formula	system	theory	remark	E_sol (from rutile TiO2, releasing m-HfO2) [eV per Ti]
unsupported 6-cation-layer HfO2 (101) slab cleaved from the tetragonal P42/nmc phase	indexed on a 3.6 × 3.6 × 5.2 Å cell, with 2 H2O taken up on each face, doped with 1 Ti for Hf per 45 Å² cell, dopants in the middle layers	one-shot HSE06 on r2SCAN+rVV10 orbitals and geometries	not checked against measurements	0.194